Q: What does DD-PBE0 give for hydrogen interstitial defect in a-Ga-Zn-O, Ga/Zn = 5/1 (structure 8, 174 atoms per cell, EF = EC, μ = ½E(H₂)) (remark: a learned potential made the glass; the activation energy is too high, to judge by measurements)?
A: The lowest formation energy plus long-range migration barrier (charge +1) is 1.78 eV.